DFT (r2SCAN) gives cubic NaAg<sub>7</sub>Cl<sub>12</sub> (Im-3) an enthalpy of formation of -0.71 eV/atom. DFT (r2SCAN) predicts that Y4CoIn (F-43m) has a net magnetic moment μ of 0.00 Bohr magnetons per atom. DFT (r2SCAN) predicts that rhombohedral Sc<sub>4</sub>Rh<sub>2</sub>PtGa (R-3m) (remark: metallic, and in good metals electrons carry most of the heat) has a B/G of 2.69, a longitudinal sound velocity v<sub>L</sub> of 5.02 km/s, a transverse acoustic velocity of 2.51 km/s, an average sound speed v<sub>avg</sub> of 2.81 km/s, a Debye temperature of 323 K and a κ<sub>L</sub>,min of 0.83 W/m-K. DFT (r2SCAN) predicts that monoclinic Ti<sub>4</sub>PtIn (C2/m) has an interband contribution to ε<sub>2</sub> at 0.5 eV of 51, an interband contribution to ε<sub>2</sub> at 0.75 eV of 46, an interband contribution to ε<sub>2</sub> at 1 eV of 42, an interband contribution to ε<sub>2</sub> at 1.25 eV of 36, an interband contribution to ε<sub>2</sub> at 1.5 eV of 29 and an interband contribution to ε<sub>2</sub> at 2 eV of 22.